## clean Ru(0001), one impact of a neutral 35 eV Ar atom, incidence angle 0° from the normal, aiming point displaced 0.1 Å from the centre of the widest gap between the outermost atoms, closest approach of the incident line 1.46 Å to one topmost Ru and 1.58 Å to another, substrate temperature 0 K
r2SCAN molecular dynamics results
remark: one trajectory, not a mean
kinetic energy of the atoms that stay (at the run's end, after 620 fs): 4.99 eV
gain in potential energy (at the run's end, after 620 fs): 8.46 eV
energy carried off by the damping that stands for the surrounding solid (at the run's end, after 620 fs): 19.21 eV